Compound	Symmetry	Functional	Result
Ag5Sn2	P4/mmm	MACE-MPA-0 (machine-learned potential)	volume 21.2 Å³ per atom
WMoGe2Si2	Cm	DFT-HSE06	D(E) averaged from about 0.2 eV below to about 0.2 eV above EF 0.063 states/eV per atom